At the DFT-r2SCAN level, SmTaN₂ (space group P6₃/mmc, hexagonal) shows a shear elastic modulus of 154 GPa and a Young's modulus E of 385 GPa. At the optB86b-vdW level, Mg₅In₃ (space group Cmmm, orthorhombic) shows a calculated Eg of 0.00 eV. According to DFT-r2SCAN, ScHf5Si4 (space group P4/m) has a calculated Eg of 0.00 eV. According to DFT-r2SCAN, Zr₂SbO₂ (space group I4/mmm, tetragonal) has a shear elastic modulus of 75 GPa and a Young's modulus E of 195 GPa. According to r2SCAN with independent particles and HSE06's gap, at 589 nm, BaTi₆O₁₃ (space group P1̄, triclinic) (gap: HSE06, wavelength: 589, thickness: 500) has a refractive index at 589 nm (for photon energies below the direct gap) of 2.341 and an optical birefringence at λ = 589 nm (provided ħω is below the direct bandgap) of 0.061. At the AMSET (on r2SCAN's bands) level, In2Te2S (space group Imm2) shows an electron mobility (μe) in the PD of 197.4 cm2/V·s and a hole mobility in the photodiode of 37.1 cm2/V·s. According to DFT-HSE06, CdGaSbTe (space group Pca21) has a calculated Eg of 1.20 eV. At the r2SCANh level, ErCuO₂ (space group R3̄m, rhombohedral) (remark: 4f levels left out) shows a calculated Eg of 3.68 eV. At the DFT-r2SCAN level, Nb₃Mo (space group Pm3̄m, cubic) shows a mass per unit volume of 8.66 g/cc, an E_hull (compound itself excluded from the hull) of 472 meV per atom, an atomization energy per atom of 5.83 eV atom⁻¹ and a density of states at the Fermi level of 1.51 per eV per atom. According to DFT-r2SCAN, strontium vanadate chlorapatite (Sr₅V₃O₁₂Cl) has a shear elastic modulus of 32 GPa and a Young's modulus E of 83 GPa. At the PBE0 level, Na₂CaP₄O₁₂ (space group P4/nbm, tetragonal) (remark: without LO-TO splitting) shows a maximum zone-center phonon frequency (no LO-TO splitting) of 1291 cm-1. At the DFT-r2SCAN level, Mg₂ZnSeS₂ (space group Cmc2₁, orthorhombic) shows a r2SCAN phonon thermal conductivity in the a direction at 300 K from Boltzmann transport theory of 10.46 W/mK, a b-axis lattice thermal conductivity at 300 K from the Boltzmann transport equation with r2SCAN of 10.96 W/mK, a c-axis phonon thermal conductivity κph at T = 300 K (Boltzmann transport equation, r²SCAN meta-GGA) of 12.93 W/mK, a κ-weighted median phonon MFP (r2SCAN, BTE, 300 K) of 130.7 nm, a directionally averaged lattice thermal conductivity κl at 300 K for a monoisotopic composition (Peierls–Boltzmann equation, r2SCAN) of 11.85 W/mK and a four-phonon scattering rate of heat-carrying phonons normalized to their total rate at 300 K (Boltzmann equation, r2SCAN functional) of 9.1 %.